BaYCu2O5 in P4/mmm by r2SCAN → shear modulus 72 GPa, Young's modulus 187 GPa
SnPtV<sub>2</sub>Sb<sub>2</sub> in No. 63 by r2SCAN → formation energy -0.2 eV per atom